Computed values

Calculations on boron interstitial close to the amorphous Al2O3/amorphous InGa3Zn2O8 interface (1.4 Å into the amorphous InGa3Zn2O8 from interface 2, bonded to 4 O at charge +3, bonded to 1 Ga + 2 O at charge +1) with HSE06 (remark: one site in one model; this method missed its lab check) yield a one third of the trace of the 11B hyperfine tensor A, atom with the most spin, charge state +2 of 249.7 MHz.
Calculations on boron interstitial close to the amorphous Al2O3/amorphous InGaZn4O7 interface (1.2 Å into the amorphous InGaZn4O7 from interface 1, bonded to 3 O at charge +3, bonded to 3 O at charge +1) with HSE06 (remark: one site in one model; its depth differs with its charge; this method missed its lab check) yield a one third of the trace of the 11B hyperfine tensor A, atom with the most spin, charge state +2 of 614.9 MHz.